First-principles data

We ran rev-vdW-DF2 on interstitial B in the subsurface of Si-terminated PtSi(011) (axes b < a < c, 1.3 B atoms/nm², most stable site up to 2.37 Å deep) (remark: a host atom moved far off its site) and found that its signed vertical distance of B above the clean slab's top atoms is -1.13 Å, its r(B–nearest Si) is 2.01 Å, its r(B–nearest Pt) is 2.04 Å and its B Bader charge is -0.75 e.